Compound & Method & Remark & Electronic reaction energy [eV] & Reaction free energy with each gas at 1 bar (200 °C) [eV] & Reaction free energy with each gas at 1 bar (300 °C) [eV] & Reaction free energy with each gas at 1 bar (400 °C) [eV] \\
\hline
net reaction Mo(CH$_2$CHCHCH$_2$)$_3$(gas) + 12 H$_2$O$_2$(gas) → Mo(solid) + 12 CO$_2$(gas) + 21 H$_2$(gas) & r²SCAN+rVV10//rev-vdW-DF2 & this method missed its lab check, putting depositions too far uphill & -31.14 & -46.38 & -48.74 & -51.13 \\